First-principles data

one Sb atom on free-standing monolayer h-BN with a four-atom hole (one N and its three neighbours) whose 6 rim atoms each carry one H, where it lands, in a periodic sheet of 74 atoms
functional: r2SCAN+rVV10
highest filled level relative to the vacuum (on the atom's side): -5.89 eV
lowest empty level relative to the vacuum (on the atom's side): -3.41 eV

free pair of neutral germanium and rhenium atoms, lowest electronic state found, relative to the separate atoms
functional: scalar-relativistic r2SCAN
remark: not checked against measurements
interaction energy (0.8 Å apart): 475.1 eV
interaction energy (0.9 Å apart): 288.3 eV

SiI2N(C(CH3)(NCH(CH3)2))(CH(CH3)2) adsorbed on Si-terminated CoSi2(111)
functional: rev-vdW-DF2
longest Si-I bond length within the adsorbate: 2.61 Å

hydroxylated wurtzite ZnO(0001), with 5.6 bridging OH per nm², surface O atom (bonded to 4 Zn; 1.7 Å below the surface's top heavy atom; one of 6 alike)
functional: HSE06 ΔSCF on r2SCAN+rVV10 geometries
remark: the slab has an unscreened polarization field
core-level O 1s binding energy (from the vacuum level, calibrated to one measured line): 533.18 eV

O-deficient orthorhombic Pca2_1 ZrO2 with uncompensated vacancies on 3.12% of the O sites, (001) film at -2% biaxial strain, Zr32O62 cell, single domain, axis 1 the long one and 3 along the polarization as counted from fluorite
functional: DFT (PBEsol)
remark: not checked against measurements
elastic constant C11: 415 GPa
elastic constant C22: 363 GPa
elastic constant C33: 358 GPa
elastic constant C23: 135 GPa
elastic constant C13: 134 GPa
elastic constant C12: 192 GPa

Ge(001)-(2×1) with all other surface sites capped by H, reaction Ge2H6(g) → GeH3* + GeH3* (dissociative adsorption; GeH3 goes to the Ge atom and GeH3 to the Si atom) at the two atoms of one dimer (bare Ge and bare Si), 2.56 nm² cell
functional: HSE06-D3(BJ)//r2SCAN+rVV10
remark: r2SCAN+rVV10 missed its lab check on barriers; other bonds change too; the product isn't quite the equation's
reverse barrier: 1.27 eV

the reaction CH3CH2C(O)CHCHCHCH* → CH3CHC(O)CHCHCHCH* + H* on Ir(111)
functional: rev-vdW-DF2
remark: not checked against measurements
reaction energy (each species adsorbed separately): -0.43 eV

diamond cubic Si (space group Fd-3m), Bi on Si's site next to interstitial C, charge +1, Cs symmetry, atom: the defect's C, with 3 Si as neighbours
functional: DFT (r2SCAN)
on-site force constant (stiffest axis, with all other atoms held): 36.1 eV/Å²
on-site force constant (middle axis, with all other atoms held): 30.6 eV/Å²
on-site force constant (softest axis, with all other atoms held): 1.46 eV/Å²

BH(OH)⁺ + OH + 2e⁻ channel in electron ionization of gas-phase BH(OH)2
functional: r2SCAN-D4//ωB97X-D3(BJ)
remark: not checked against measurements
thermochemical threshold energy at 0 K: 13.28 eV

amorphous In-Ga-Zn oxide (In:Ga:Zn = 2:1:2), Zn atom (bonded to 4 O; 3.29 Å from the defect) at an O vacancy holding one H (charge -1; as H on metal; the missing O was bonded to 2 In and 2 Zn; nearest metals Zn at 2.0 Å, In at 2.1 Å, In at 2.3 Å, Zn at 2.4 Å and Ga at 2.7 Å)
functional: DFT (r2SCAN)
remark: not checked against measurements; a learned potential made the glass; it may ionize in a larger cell; metals trap two of the electrons, and in HSE06 such forms are almost never as stable as charge +1; without the cell's charged background, about 0.2 eV higher per unit of positive charge; with the core hole its sign may differ
initial-state Zn 1s binding-energy shift (relative to its element's mean in the defect-free film): 0.02 eV
initial-state Zn 1s binding-energy shift (relative to the same atom without the defect): 0.06 eV

4H-SiC (space group P63mc), Er on C's site, 4H polytype, quasi-cubic (k) C site, charge +3, Er relaxed off the site, like an interstitial beside a vacancy
functional: DFT (PBEsol)
remark: from a small supercell, whose images affect the defect strongly
distance from Er to Si (the nearest Si among the neighbors of Er and of its starting site): 2.36 Å
distance from Er to Si (the 2nd nearest Si among the neighbors of Er and of its starting site): 2.39 Å
distance from Er to C (the 2 nearest C among the neighbors of Er and of its starting site): 2.41 Å
distance from Er to Si (the 3rd to 4th nearest Si among the neighbors of Er and of its starting site): 2.73 Å

clean (100) surface of TiN, reaction [C4H9O3P]H* + RuO4 → [C4H9O3P]ORuO2(OH)* at a full inhibitor layer of butylphosphonic acid (bound by BuPO3H2 → PC4H10O3* + ½ H2; 5.6 per nm²), 1.78 nm² cell
functional: r2SCAN+rVV10
remark: an unconfirmed saddle; its electronic state is in doubt
Bader charge of the reacting C atom at the transition state: -0.08 e
Bader charge of the reacting H atom at the transition state: 0.45 e

2H-AlN, point defect B_i, charge +1, no free-carrier scattering, 1e20 defects/cm³, averaged over directions
functional: HSE06 (partly with r2SCAN force constants) + T-matrix and Boltzmann transport
remark: the same calculation in r2SCAN missed its lab check on dopants that give free carriers; the defect's scattering is probably a little low
reduction of the lattice thermal conductivity at 300 K: 53 %
added thermal resistivity at 300 K: 3.3 m K/kW

[B(H2PO4)(OH)2]⁰(aq), trigonal planar, singlet, ligand bound by 1 phosphoryl O, protonated at phosphoryl O ×2; ligand, in any protonation state: phosphate
functional: B3LYP-D4/C-PCM with no outer waters
highest harmonic wavenumber: 3805 cm-1

gas-phase reaction BCl3(OMe2) → BCl3 + Me2O
functional: a collision-limit estimate on r2SCAN-D4//PBE0-D3(BJ)
remark: not checked against measurements; at the collision or kT/h limit
log10 of an upper bound on the high-pressure rate constant in s⁻¹ (200 °C): 13.0

gaseous Nb(O)Me2, name: dimethyloxoniobium
functional: ωB97M-V without VV10//ωB97X-D3(BJ)
dipole moment: 3.21 D

Al-doped 4H-SiC (P6₃mc, 0.781% of Si sites substituted, 3.8×10²⁰ cm⁻³), periodic array of neutral dopants, site beside 4 C (hexagonal), at the undoped r2SCAN lattice, site symmetry 3m, no spin-orbit coupling
functional: DFT (r2SCAN)
remark: the same calculation in HSE06 missed its lab check; another form is close in energy, and other methods may prefer it
computed change in the band gap (undoped host with as many holes in jellium): 0.010 eV
optical effective mass (undoped host with as many holes in jellium): 1.19 m_e
unscreened plasma energy (undoped host with as many holes in jellium): 0.662 eV

S-site vacancy in a freestanding trigonal-prismatic (2H) WS2 monolayer
functional: rev-vdW-DF2
remark: such values missed their lab check
transition level above valence band (0/-1): 1.76 eV
transition level below conduction band (0/-1): 0.10 eV
transition level relative to the vacuum level (0/-1): -4.17 eV

vacancy-compensated Ti-doped zinc-blende ZnO (Ti on 2.08% and vacancies on 2.08% of cation sites), stress-free, one quasi-random Zn46TiO48 cell
functional: DFT (r2SCAN)
remark: not checked against measurements
lattice constant a: 4.556 Å

product adduct in the gas-phase ligand-exchange reaction of TiF4 with Al(CH3)3 to give Ti(CH3)F3 and Al(CH3)2F, singlet
functional: PBE0-D3(BJ)//ωB97X-D3(BJ)
remark: not checked against measurements
enthalpy at 298 K relative to the separated reactants: -120.6 kJ/mol

Ni_Nb defect 4.1 Å beneath the Si-terminated (10-12) surface of NbSi2
functional: rev-vdW-DF2
remark: this method missed its lab check on pure metals
substitution energy (Ni taken from ferromagnetic solid Ni, Nb returned to solid Nb): 2.36 eV

the aqueous reaction H2O + Si(OH)3(C(SiH3)3) → Si(OH)4 + SiH3(CH(SiH3)2), undissociated molecules at 1 mol/L in pure water, no explicit solvent
functional: r2SCAN-D4/SMD//B3LYP-D4
remark: checked against only a few measurements
Gibbs energy of reaction at 25 °C: -92.1 kJ/mol

Cl_O defect in a-In-Ga-Zn-O with a cation ratio of In:Ga:Zn = 1:4:1, at an O site originally bonded to Zn at 1.96 Å, Zn at 1.98 Å, Ga at 2.02 Å, In at 2.17 Å
functional: hybrid DFT (HSE06)
remark: a learned potential made the glass; not checked against measurements; one site in one model
reaction energy of filling the O vacancy (negative if favourable) (from ½Cl2, charge 0 when empty and +1 when filled, Fermi level at the conduction band minimum): -1.35 eV
reaction energy of filling the O vacancy (negative if favourable) (from ½Cl2, charge +2 when empty and +1 when filled, Fermi level at the conduction band minimum): -1.70 eV

gas-phase reaction Ga(NMe2)3 + NH3 → Ga(NH2)(NMe2)2 + HNMe2
functional: CCSD(T)//PBE0-D3(BJ)
remark: not checked against measurements; the barrier from the reactants' complex may be much higher
activation enthalpy at 298 K (one step, from separated reactants): 1.2 kJ/mol